| Formula | Symmetry | Theory | Mean distance from the Tl site to its 2 nearest neighbours [Å] |
|---|---|---|---|
| AgTlB4C4 | P2/m | DFT (PBE) | 2.684 |